one extra Mg atom in carbon-doped silicon oxide (SiCOH) with a 1:3 methyl-to-Si ratio, defect charge +2, ensemble average over cells | r2SCAN+rVV10 on r2SCAN geometries (remark: not checked against measurements; the glass is a bond-switching model) | barrier for 10 Å migration out of its deepest site: 1.78 eV
transition state of the gas-phase protolysis CoCp(CO)2 + HCOOH → Co(HCOO)(CO)2 + CpH, S = 1 pathway | ωB97X-D3(BJ) | r_Co–C (breaking bond): 2.28 angstrom | Co-C Mayer bond order (breaking bond): 0.95 | r_H–O (breaking bond): 1.29 angstrom | H-O Mayer bond order (breaking bond): 0.40 | length of the forming Co–O bond: 2.09 angstrom | Mayer bond order between the bond-forming Co and O atoms: 0.39